Simulation summary

HSE run on FeCu3Ni3 (space group I4mm, no. 107) (remark: doubtful: it relaxed to a cell whose proportions differ from the given one's by over 8%) finished: magnetic moment = 0.79 Bohr magnetons per atom
GGA-PBEsol run on Mn2HfWO8 (space group Cmmm) finished: magnetic moment = 0.67 Bohr magnetons per atom
r²SCAN+rVV10 run on MnPd3 (space group P63/mmc) finished: magnetic moment = 1.26 Bohr magnetons per atom
GGA-PBEsol run on Ba3FeTa2O9 (space group P-3m1), -3% biaxial strain in the (0001) plane finished: magnetic moment = 0.27 Bohr magnetons per atom
r²SCAN+SOC run on Cr2S2ClI (space group Pmm2) finished: magnetic moment = 1.00 Bohr magnetons per atom
PBEsol+SOC run on MoAu5 (space group Cmmm, no. 65) (remark: not the ground state) finished: magnetic moment = 0.34 Bohr magnetons per atom
r²SCAN run on MnAu3Ga (space group P2_1/m, no. 11), spins ferromagnetic finished: magnetic moment = 0.85 Bohr magnetons per atom
MS0 run on K2NiF4 (space group I4/mmm) (remark: not the ground state; doubtful: the run may have ended in a false, metastable or unconverged electronic or spin state) finished: magnetic moment = 0.10 Bohr magnetons per atom
mTASK run on SrV2MoO8 (space group C2/m, no. 12), -2.25% biaxial strain in the (010) plane finished: magnetic moment = 0.17 Bohr magnetons per atom
r²SCAN run on Co4PtNi4 (space group I4/mmm, no. 139) finished: magnetic moment = 1.17 Bohr magnetons per atom
PBEsol+SOC run on VCu3 (space group Pm-3m, no. 221) finished: magnetic moment = 0.75 Bohr magnetons per atom
HISS run on WCoFe6 (space group Fmmm, no. 69) finished: magnetic moment = 2.13 Bohr magnetons per atom
vdW-DF-C09 run on TiCo4Pt (space group F-43m, no. 216) finished: magnetic moment = 0.89 Bohr magnetons per atom
optB88-vdW run on Ti3MnFe2 (space group P4/mmm) (remark: doubtful) finished: magnetic moment = 0.04 Bohr magnetons per atom
r²SCAN-L run on VPd3 (space group Pm-3m), +1% biaxial strain in the (001) plane, other dimensions held finished: magnetic moment = 0.35 Bohr magnetons per atom
GGA-PBEsol run on H4FeO2Br2 (space group C2/m, no. 12), spins 90° spiral finished: magnetic moment = 0.00 Bohr magnetons per atom
GGA-PBEsol run on Ca2CuAgNiO2S2 (space group I-4m2) finished: magnetic moment = 0.04 Bohr magnetons per atom
GGA-PBEsol run on IrCo4Ni3 (space group P3m1, no. 156) finished: magnetic moment = 1.07 Bohr magnetons per atom
GGA-PBEsol run on FeRh4AgGa2 (space group P4/mmm, no. 123) finished: magnetic moment = 0.56 Bohr magnetons per atom
WC run on PdNi4 (space group C2/m) finished: magnetic moment = 0.59 Bohr magnetons per atom
MGGAC run on Zn2VSe4 (space group I-4), +2.4% biaxial strain in the (001) plane finished: magnetic moment = 0.14 Bohr magnetons per atom
r²SCAN run on fcc Ni, -0.75% uniaxial strain along [111] finished: magnetic moment = 0.72 Bohr magnetons per atom [lab value: unstrained Ni (fcc, Fm-3m): saturation moment per atom = 0.6 μB]
GGA-PBEsol run on FePd2Se2 (space group Ibam, no. 72), -2.4% uniaxial strain along [010], other dimensions held finished: magnetic moment = 0.00 Bohr magnetons per atom
GGA-PBEsol run on Mo2V2FeCoGa2 (space group P-4m2) finished: magnetic moment = 0.38 Bohr magnetons per atom